r²SCAN gives BaMgAl in I4/mmm (-2% uniaxial strain along [110]) a mean lateral strain ε_lat of 0.566 %.
r²SCAN+rVV10 predicts that AlRuCl6 in R-3m (+2% uniaxial strain along [0001]) (remark: not the ground state) has a mean lateral strain ε_lat of -0.469 %.
r²SCAN gives ZnCdSSe in R3m (-3% uniaxial strain along [0001]) a mean lateral strain ε_lat of 0.993 %.
r²SCAN predicts that ZnMgS2 in P3m1 (+2% uniaxial strain along [1-100]) has a mean lateral strain ε_lat of -0.621 %.
r²SCAN gives AlNi2Mg in P4/mmm (+1.5% uniaxial strain along [110]) a mean lateral strain ε_lat of -0.429 %.
r²SCAN predicts that Al3Ga3P2Sb4 in P3m1 (+1.5% uniaxial strain along [11-20]) has a mean lateral strain ε_lat of -0.363 %.
HSE06+D3 gives SnTiZrSe6 in P3m1 (+1.5% uniaxial strain along [0001]) a mean lateral strain ε_lat of -0.044 %.
r²SCAN gives CoSrO6Br in P312 (-1% uniaxial strain along [0001]) a mean lateral strain ε_lat of 0.163 %.
r²SCAN+D3(BJ) predicts that tungstenite (WS2) in P63/mmc (+1% uniaxial strain along [1-100]) has a mean lateral strain ε_lat of -0.175 %.
r²SCAN predicts that Mo2Si3C5 in R3m (-1% uniaxial strain along [0001]) has a mean lateral strain ε_lat of 0.207 %.
r²SCAN predicts that CoTaGe in P4/nmm (-0.75% uniaxial strain along [001]) has a mean lateral strain ε_lat of 0.262 %.
r²SCAN gives Al2PtNb in P4/mmm (-1.5% uniaxial strain along [001]) a mean lateral strain ε_lat of 0.819 %.